First-principles data

formula	space group	expt.	functional	result
ZnGaSnSb3	Imm2	-	r2SCAN+rVV10	modulus of elasticity in shear 28.3 GPa; Young's modulus 71.6 GPa; negative ratio of transverse to axial strain 0.27; volumetric mass density 5.66 g/cc; modulus of hydrostatic compression 51.3 GPa; universal anisotropy index A^U 0.50
beta-Au₂Al	-	Au2Al (γ): formation enthalpy -104.7 kJ/mol, or -0.3617 eV/atom	r2SCAN	E_f -0.3 eV per atom
Cs₂RbSn₂Br₇	I4/mmm	-	r2SCAN+rVV10	electron density-of-states effective mass 0.80 m0; conduction-band effective DOS at 300 K 1.8e+19 cm^-3; E_CB2 − E_CB1 0.00 eV; effective mass of holes 0.16 m0; mh* (DOS) 0.44 m0; hole effective density of states (Nv) at 300 K 7.4e+18 cm^-3
cobalt hexafluoroarsenate (Co(AsF₆)₂)	P-1	-	r2SCAN+U+rVV10	As NQCC (absolute value) 25.4 MHz; highest-frequency As NQR line 12.8 MHz
HfNi₅P₄	Immm	-	r2SCAN	ε″ (interband, 0.5 eV) 60; ε″ (interband, 0.75 eV) 30; ε″ (interband, 1 eV) 25; ε″ (interband, 1.25 eV) 21; ε″ (interband, 1.5 eV) 17; ε″ (interband, 2 eV) 17
KInAl₂Cl₈	R-3	-	r2SCAN+rVV10	cell volume per atom 28 A^3/atom
Ta₃AsS₃	P6₃/m	-	r2SCAN	cell volume per atom 20 A^3/atom
VCrPd₆	P4/mmm	-	r2SCAN	E_f -0.2 eV per atom
MnTh6Cl15	Im-3m	-	r2SCAN+rVV10	shortest Mn–Th distance 2.72 Å; shortest Th–Cl distance 2.79 Å
SrRu2Ge2B	P4/mmm	-	r2SCAN	main component Vzz of the EFG tensor at B 1.85 ×10²¹ V/m²; (Vxx − Vyy)/Vzz at the B site 0.00; B NQCC (absolute value) 1.81 MHz; highest-frequency B NQR line 0.906 MHz
La₂Au₃As₃	P6₃/mcm	-	r2SCAN+rVV10	cell volume per atom 25 A^3/atom
Sc₄AgIn₃	P4/mmm	-	r2SCAN	optical absorption per unit volume of a small spherical particle in water between 400 and 700 nm 17 μm²/μm³; optical absorption per unit volume of a small spherical particle in water between 700 and 1350 nm 6.1 μm²/μm³
MnFe₅(PO₄)₆	P1	-	r2SCAN+U	E_f -2.2 eV per atom
Ti₂NbMn	P4/mmm	-	r2SCAN	D(EF) 0.75 per eV per atom
Ti₂Mn₃Ge	P6₃/mmc	-	r2SCAN	bare Drude plasma energy 2.24 eV; first (lowest) plasmon energy 18.71 eV; Q_LSP (−ε′/ε″) at 633 nm 0.01; αs (opaque sample) 42 %; light transmittance τv of a 10 nm layer 21 %; mean ε2 over 800–2500 nm (interband only, no Drude term) 43
Y3Mg3Pt2Cu	P-62m	-	r2SCAN	shortest Mg–Cu distance 2.68 Å; shortest Mg–Pt distance 2.88 Å; shortest Y–Pt distance 2.99 Å
NbW₂	P-3m1	-	r2SCAN	N(EF) including spin-orbit coupling 0.41 per eV per atom; spin-orbit-corrected cohesive energy E_coh 7.23 eV per atom
ordered Rb₀.₅K₀.₅LiSe	P4mm	-	r2SCAN+rVV10	E above hull 5 meV atom⁻¹; E_coh per atom 3.13 eV per atom; volumetric mass density 3.27 g/cc
ZnFe(PO₄)₂	P2₁/m	-	r2SCAN+U	Zn 3d partial density of states at the Fermi level per eV per Zn atom 0.19; Fe 3d partial density of states at the Fermi level per eV per Fe atom 0.19; P 3p partial density of states at the Fermi level per eV per P atom 0.005; O 2p partial density of states at the Fermi level per eV per O atom 0.31
ordered YAu₂In₀.₅Ga₁.₅	P-4m2	-	r2SCAN	Y 4d orbital occupancy per atom 2.0; barycentre of the filled part of the Y 4d band referenced to the Fermi energy -2.36 eV; Au 5d orbital occupancy per atom 9.5; barycentre of the filled part of the Au 5d band referenced to the Fermi energy -5.25 eV; In 5s orbital occupancy per atom 1.1; barycentre of the filled part of the In 5s band referenced to the Fermi energy -6.16 eV
Na₃PtIn₃O₈	R-3m	-	r2SCAN shifted to the HSE06 gap	optical absorption edge at 1 μm⁻¹ (direct transitions only) 4.14 eV; calculated absorption threshold measured from the band-gap energy 0.61 eV; optical absorption edge at 10 μm⁻¹ (direct transitions only) 5.16 eV; direct contribution to the absorption coefficient at 589 nm 0.00 per μm; ideal solar cell efficiency η (thickness L = 0.5 μm, direct absorption) 0.1 %
Ni5P6TeO24	R3	-	r2SCAN+U	cell volume per atom 12 A^3/atom
TiRuRhZn	F-43m	-	r2SCAN	Re εr at 633 nm wavelength 7.0; Im(ε) at 633 nm 21
Rb₂SrAs₂O₆	C2/m	-	r2SCAN shifted to the HSE06 gap	long-wavelength index of refraction 1.71; high-frequency dielectric constant 2.94; index of refraction at 589 nm 1.74; optical anisotropy Δn in the long-wavelength limit 0.034; Δn(589 nm) 0.048; Abbe's number 37